Q: What does transition-state theory on optB88-vdW//r²SCAN+rVV10 give for the reaction O-H* + MoOCl4 → O-MoOCl3* + HCl at a full inhibitor layer of trimethoxy(propyl)silane (bound by Si(nPr)(OMe)3 + H* → SiC5H13O2* + CH4O; 2.8 per nm²), less one molecule per cell, on non-crystalline SiO2 with 4.1 surface OH groups per square nanometer (1.45 nm² surface unit cell, gas-phase pressure of 10 Pa) (remark: not checked against measurements; one patch of a glass that a learned potential made; the slab has a lower form; with estimated vibrations)?
A: The log10 of the net rate per site in s⁻¹, ignoring competing reactions (250 °C) is 2.7, the log10 of the net rate per site in s⁻¹, ignoring competing reactions (400 °C) is 1.9 and the log10 of the net rate per site in s⁻¹, ignoring competing reactions (550 °C) is 1.5.

Q: What does transition-state theory on rev-vdW-DF2//r²SCAN+rVV10 give for the reaction [C2H5O]* + MoOCl4 → Cl* + [C2H5O]MoOCl3 at a full inhibitor layer of ethanol (bound by EtOH → C2H5O* + ½ H2; 6.7 per nm²), less one molecule per cell, on bare TiN(100) slab (1.78 nm² surface unit cell, gas-phase pressure of 10 Pa) (remark: not checked against measurements; no saddle was found; the adsorbed product is only the whole precursor, with a bridging ligand; the products lie above the transition state; with estimated vibrations)?
A: The log10 of the net rate per site in s⁻¹, ignoring competing reactions (250 °C) is 3.3, the log10 of the net rate per site in s⁻¹, ignoring competing reactions (400 °C) is 4.1 and the log10 of the net rate per site in s⁻¹, ignoring competing reactions (550 °C) is 4.1.

Q: What does transition-state theory on rev-vdW-DF2//r²SCAN+rVV10 give for the reaction [C2H5O]* + Hf(NMe2)4 → NMe2* + [C2H5O]Hf(NMe2)3 (Hf(NMe2)4 = tetrakis(dimethylamido)hafnium) at a full inhibitor layer of ethanol (bound by EtOH + OH* → C2H5O* + H2O; 4.7 per nm²) on amorphous Ta2O5 with 4.7 OH per nm² (1.27 nm² cell, gas at 10 Pa) (remark: not checked against measurements; from a constrained structure, not a true saddle; in the adsorbed product the ligand only bridges to the surface; one patch of a glass that a learned potential made; the products lie above the transition state; the slab has a lower form; with estimated vibrations)?
A: The log10 of the net rate per site in s⁻¹, ignoring competing reactions (150 °C) is -8.6, the log10 of the net rate per site in s⁻¹, ignoring competing reactions (250 °C) is -8.3 and the log10 of the net rate per site in s⁻¹, ignoring competing reactions (350 °C) is -8.0.

Q: What does transition-state theory on HSE06-D3(BJ)//r²SCAN+rVV10 give for the reaction O-H* + Ru(tmm)(CO)3 → O-Ru(CO)3(tmm·H)* (Ru(tmm)(CO)3 = tricarbonyl(trimethylenemethane)ruthenium) at a full inhibitor layer of (dimethylamino)trimethylsilane (bound by SiMe3(NMe2) + H* → SiC3H9* + C2H7N; 2.7 per nm²), less one molecule per cell, on non-crystalline Al2O3 with 7.2 surface OH groups per square nanometer (1.11 nm² surface unit cell, gas-phase pressure of 10 Pa) (remark: not checked against measurements; one patch of a glass that a learned potential made; the product can fall back, so it assumes a further step that takes 1 s; the slab has a lower form; with estimated vibrations)?
A: The log10 of the net rate per site in s⁻¹, ignoring competing reactions (150 °C) is -9.8, the log10 of the net rate per site in s⁻¹, ignoring competing reactions (250 °C) is -10.6 and the log10 of the net rate per site in s⁻¹, ignoring competing reactions (350 °C) is -11.1.

Task: estimate the transition-state theory on rev-vdW-DF2//r²SCAN+rVV10 result for the reaction [C6H4N3]* + Hf(NMe2)4 → NMe2* + [C6H4N3]Hf(NMe2)3* (Hf(NMe2)4 = tetrakis(dimethylamido)hafnium) at a full inhibitor layer of benzotriazole (bound by benzotriazole → C6H4N3* + ½ H2; 4.7 per nm²), less one molecule per cell, on bare Cu(111) (1.48 nm² cell, gas at 10 Pa) (remark: not checked against measurements; an unconfirmed saddle; the product can fall back, so it assumes a further step that takes 1 s; with estimated vibrations).
Answer: log10 of the net rate per site in s⁻¹, ignoring competing reactions (150 °C) -30.4, log10 of the net rate per site in s⁻¹, ignoring competing reactions (250 °C) -28.1 and log10 of the net rate per site in s⁻¹, ignoring competing reactions (350 °C) -26.6

Q: What does transition-state theory on HSE06-D3(BJ)//r²SCAN+rVV10 give for the reaction [C2H5O]* + MoCl5 → Cl* + [C2H5O]MoCl4 at a full inhibitor layer of ethanol (bound by EtOH + OH* → C2H5O* + H2O; 4.1 per nm²), less one molecule per cell, on non-crystalline TiO2 with 4.1 surface OH groups per square nanometer (1.46 nm² surface unit cell, gas-phase pressure of 10 Pa) (remark: not checked against measurements; from a constrained structure, not a true saddle; one patch of a glass that a learned potential made; the adsorbed product is only the whole precursor, with a bridging ligand; the products lie above the transition state; with estimated vibrations)?
A: The log10 of the net rate per site in s⁻¹, ignoring competing reactions (250 °C) is 4.1, the log10 of the net rate per site in s⁻¹, ignoring competing reactions (400 °C) is 4.1 and the log10 of the net rate per site in s⁻¹, ignoring competing reactions (550 °C) is 3.9.

Q: What does transition-state theory on rev-vdW-DF2//r²SCAN+rVV10 give for the reaction Mo(C6H6)2 → C12H11Mo* + H* (by C-H scission) on clean Mo(110) (1.12 nm² surface unit cell, gas-phase pressure of 10 Pa) (remark: this method missed its lab check on sticking probabilities; a structure isn't fully relaxed; assumes that the H is carried off; crowded by its periodic images; the adsorbed molecule has a nearly broken bond)?
A: The log10 of the net rate per site in s⁻¹, ignoring competing reactions (150 °C) is 1.2, the log10 of the net rate per site in s⁻¹, ignoring competing reactions (250 °C) is 3.4, the log10 of the net rate per site in s⁻¹, ignoring competing reactions (350 °C) is 4.1 and the log10 of the net rate per site in s⁻¹, ignoring competing reactions (450 °C) is 4.1.

Q: What does transition-state theory on optB88-vdW//r²SCAN+rVV10 give for the reaction O-H* + RuO4 → O-RuO3(OH)* on disordered RuO2/Ru(0001) with 3.8 OH nm⁻², a stand-in for ruthenium's native oxide (1.57 nm² surface unit cell, gas-phase pressure of 10 Pa) (remark: r2SCAN+rVV10 missed its lab check on sticking probabilities; a structure isn't fully relaxed; includes a rearrangement of the surface; its electronic state is in doubt; one patch of a glass that a learned potential made; other bonds change too; the product can fall back, so it assumes a further step that takes 1 s)?
A: The log10 of the net rate per site in s⁻¹, ignoring competing reactions (150 °C) is 4.0, the log10 of the net rate per site in s⁻¹, ignoring competing reactions (250 °C) is 3.4, the log10 of the net rate per site in s⁻¹, ignoring competing reactions (350 °C) is 2.5 and the log10 of the net rate per site in s⁻¹, ignoring competing reactions (450 °C) is 0.5.

Task: estimate the transition-state theory on optB88-vdW//r²SCAN+rVV10 result for the reaction EtOH → C2H5O* + H* (by C-H scission; EtOH = ethanol) on clean Co(0001) (0.84 nm² surface unit cell, gas-phase pressure of 10 Pa) (remark: r2SCAN+rVV10 missed its lab check on sticking probabilities; assumes that the H is carried off).
Answer: log10 of the net rate per site in s⁻¹, ignoring competing reactions (150 °C) -2.0, log10 of the net rate per site in s⁻¹, ignoring competing reactions (250 °C) -1.6, log10 of the net rate per site in s⁻¹, ignoring competing reactions (350 °C) -1.4 and log10 of the net rate per site in s⁻¹, ignoring competing reactions (450 °C) -1.1

Q: What does transition-state theory on rev-vdW-DF2//r²SCAN+rVV10 give for the reaction MoCl5 → MoCl4* + Cl* at a full inhibitor layer of 1,2,4-triazole (bound by triazole → C2H3N3*; 2.7 per nm²), less one molecule per cell, on clean W(110) (1.48 nm² surface unit cell, gas-phase pressure of 10 Pa) (remark: not checked against measurements; the product can fall back, so it assumes a further step that takes 1 s; with estimated vibrations)?
A: The log10 of the net rate per site in s⁻¹, ignoring competing reactions (250 °C) is -0.9, the log10 of the net rate per site in s⁻¹, ignoring competing reactions (400 °C) is -0.5 and the log10 of the net rate per site in s⁻¹, ignoring competing reactions (550 °C) is -0.2.

Q: What does transition-state theory on rev-vdW-DF2//r²SCAN+rVV10 give for the reaction HfCpCl3 → Hf(C5H5)Cl2* + Cl* (HfCpCl3 = trichloro(cyclopentadienyl)hafnium) on clean Pt(111) (1.07 nm² surface unit cell, gas-phase pressure of 10 Pa) (remark: this method missed its lab check on sticking probabilities; its electronic state is in doubt; the product can fall back, so it assumes a further step that takes 1 s)?
A: The log10 of the net rate per site in s⁻¹, ignoring competing reactions (150 °C) is 1.7, the log10 of the net rate per site in s⁻¹, ignoring competing reactions (250 °C) is 0.3, the log10 of the net rate per site in s⁻¹, ignoring competing reactions (350 °C) is -2.0 and the log10 of the net rate per site in s⁻¹, ignoring competing reactions (450 °C) is -3.6.

Task: estimate the transition-state theory on ωB97M-V//r²SCAN+rVV10 result for the reaction BCl3 → BCl2* + Cl* (opening one of the surface's Si-Si bonds) on H-passivated Si(100)-2×1 with each dimer atom bonded to one H (1.18 nm² surface unit cell, gas-phase pressure of 10 Pa) (remark: r2SCAN+rVV10 missed its lab check on sticking probabilities; with estimated vibrations).
Answer: log10 of the net rate per site in s⁻¹, ignoring competing reactions (150 °C) -20.9, log10 of the net rate per site in s⁻¹, ignoring competing reactions (250 °C) -16.9, log10 of the net rate per site in s⁻¹, ignoring competing reactions (350 °C) -14.1 and log10 of the net rate per site in s⁻¹, ignoring competing reactions (450 °C) -12.1